First-principles data

r²SCAN+U predicts that Sr2La2MgMnO8 (space group P4/mmm, no. 123) has an energy offset ΔE to the next same-spin valence band of 0.00 eV.
r2SCAN gives KRhVS3 (space group P2_1/m, no. 11) an energy offset ΔE to the next same-spin valence band of 0.17 eV.
r²SCAN+U gives Sr2LaMoO6 (space group C2/m, no. 12) an energy offset ΔE to the next same-spin valence band of 1.61 eV.
r²SCAN+rVV10 predicts that Ba2ScNpS6 (space group P2_1/c, no. 14) has an energy offset ΔE to the next same-spin valence band of 0.00 eV.